Calculations on the etch step (*O)3Si(OCH3) + HF(g) → (*O)2SiF(OCH3) + *OH (HF breaking the Si-O back bond) on hydroxylated α-cristobalite SiO2(101) (4.9 OH/nm², single silanols) (simulation box with 1.63 nm² in-plane area) with r²SCAN+rVV10 yield a highest occupied level of the slab relative to the vacuum level before reaction of -7.68 eV, an E_LUMO (slab, before reaction, vs. vacuum) of -1.42 eV and a Δμ⊥ per cell (initial surface → TS, outward positive) of 0.07 e Å. Calculations on Si0.5Ge0.5(100)-(2×1), with one H on each dimer atom, after replacing 4.9 H per nm² by Cl (periodic surface cell, 1.23 nm² in area) with r²SCAN+rVV10 (remark: one random arrangement of the alloy; this method missed its lab check on level shifts) yield a vacuum-referenced valence-band maximum (VBM) of the slab of -6.00 eV and a CBM of the slab vs. vacuum of -4.68 eV. Calculations on β-phase Si3N4(0001) covered by 6.0 OH and 6.0 NH per nm² (1.50 nm² of surface per supercell) with r²SCAN+rVV10 (remark: one edge is a state of the slab's back; the slab has a lower form) yield a slab E_HOMO (vacuum level = 0) of -6.61 eV and a LUMO energy of the slab relative to the vacuum level of -1.92 eV. With r²SCAN+rVV10, we obtain for the etch step (*Si)2(*SiH)Si(NH2) + HF(g) + HF(g) → (*Si)2SiF(NH2) + *SiH2 + HF(g) (HF breaking the Si-Si dimer bond, with a second HF as the proton's relay) on (2×1)-reconstructed Si(100) surface with one NH2/H pair on every dimer and all NH2 on the same side of the row (simulation box with 1.18 nm² in-plane area) (remark: its k-points omit Γ, so the gap may be too wide) a highest occupied level of the slab relative to the vacuum level before reaction of -4.54 eV, an E_LUMO (slab, before reaction, vs. vacuum) of -3.02 eV, a position of the slab's highest occupied electronic level after the step and loss of any gaseous product (vacuum level set to zero) of -4.53 eV and a bottom of the slab's unoccupied states relative to vacuum at the end of the step, with any evolved gas removed of -2.91 eV. With r²SCAN+rVV10, we obtain for a full inhibitor layer of acetylacetone (enol) (bound by Hacac + OH* → C5H7O2* + H2O) on amorphous Al2O3 surface with an OH density of 7.2 nm⁻² (surface cell area 1.11 nm², 3.6 molecules nm⁻²) (remark: one patch of a glass that a learned potential made; the slab has a lower form) a slab E_HOMO (vacuum level = 0) of -4.69 eV and a LUMO energy of the slab relative to the vacuum level of -1.85 eV. With r²SCAN+rVV10, we obtain for initially clean Ge(100)-p(2×2) with buckled dimers after adsorption of 6.3 HCl molecules per nm² (periodic surface cell, 1.28 nm² in area) (remark: a rebuilt layer, which a real surface needn't reach; this method missed its lab check on level shifts) a vacuum-referenced valence-band maximum (VBM) of the slab of -6.10 eV and a CBM of the slab vs. vacuum of -4.57 eV. With r²SCAN+rVV10, we obtain for O adsorbed on clean diamond C(100)-2×1 with unbuckled dimers, 15.8 atoms/nm² (periodic surface cell, 1.01 nm² in area) (remark: a rebuilt layer, which a real surface needn't reach; r2SCAN+rVV10's magnetism here may be an artefact; this method missed its lab check on level shifts) a vacuum-referenced valence-band maximum (VBM) of the slab of -8.89 eV and a CBM of the slab vs. vacuum of -6.04 eV. Calculations on Cl-covered GaAs(110) at a coverage of 13.3 Cl atoms/nm², starting from the clean surface (periodic surface cell, 1.35 nm² in area) with r²SCAN+rVV10 (remark: a rebuilt layer, which a real surface needn't reach; this method missed its lab check on level shifts) yield a vacuum-referenced valence-band maximum (VBM) of the slab of -7.19 eV and a CBM of the slab vs. vacuum of -5.90 eV. With HSE06-D3(BJ)//r²SCAN+rVV10, we obtain for FeCl2(10-14) (periodic surface cell, 1.50 nm² in area) a vacuum-referenced valence-band maximum (VBM) of the slab of -7.01 eV and a CBM of the slab vs. vacuum of -3.72 eV. Calculations on fluorinated monoclinic HfO2 (001) slab, 7.6 bridging F per nm², 2.8 O per nm² replaced by 2 F each (periodic surface cell, 1.05 nm² in area) with r²SCAN+rVV10 (remark: a rebuilt layer, which a real surface needn't reach; the starting surface has a lower form) yield a vacuum-referenced valence-band maximum (VBM) of the slab of -9.00 eV and a CBM of the slab vs. vacuum of -4.29 eV. With r²SCAN+rVV10, we obtain for a neutral C atom on Si's site in clean Si(001)-2×1, strained by −1.5% in its plane (simulation box cross-sectional area: 2.29 nm2) (remark: its k-points omit Γ, so the gap may be too wide) a highest occupied level of the slab (with C in the sixth atomic layer, relative to vacuum) of -5.32 eV, a lowest unoccupied level of the slab (with C in the sixth atomic layer, relative to vacuum) of -4.68 eV, a highest occupied level of the slab (with C in the ninth atomic layer, relative to vacuum) of -5.33 eV and a lowest unoccupied level of the slab (with C in the ninth atomic layer, relative to vacuum) of -4.69 eV. Calculations on the reaction N2H4(g) → N2H3* + H* (dissociative adsorption; N2H3 goes to the Ga atom and H to the N atom) at two bonded surface atoms (bare Ga and bare N) on clean GaN(11-20) (1.14 nm² cell) with r²SCAN+rVV10 (remark: its k-points omit Γ, so the gap may be too wide) yield a highest occupied level of the slab relative to the vacuum level before the reaction of -6.22 eV and a pre-reaction slab LUMO (vs. vacuum) of -3.12 eV. Calculations on the etch step F2(g) → F (on 1 Al) + F (on 1 N) (F2 breaking its F-F bond) on clean AlN(10-10) surface (simulation box with 0.93 nm² in-plane area) with r²SCAN+rVV10 yield a highest occupied level of the slab relative to the vacuum level before reaction of -5.85 eV, an E_LUMO (slab, before reaction, vs. vacuum) of -2.73 eV and an outward supercell dipole with surface-bound products minus that of the starting surface of -0.40 e Å. Calculations on ZnF2(110) (periodic surface cell, 1.65 nm² in area) with r²SCAN+rVV10 yield a vacuum-referenced valence-band maximum (VBM) of the slab of -8.34 eV and a CBM of the slab vs. vacuum of -4.55 eV.